- monoclinic CoFe$_5$MnGe in P2/m: DFT-r2SCAN shortest distance from Mn to its first shell of neighbours 2.455 Å, longest distance from Mn to its first shell of neighbours 2.928 Å
- Ni2In-type FeMnGe, +2% uniaxial strain along [1-100]: DFT-r2SCAN (remark: doubtful: the cells may differ in a second way, such as a distortion that only some of them made, so their differences needn't come from the stated change) shortest distance from Mn to its first shell of neighbours 2.610 Å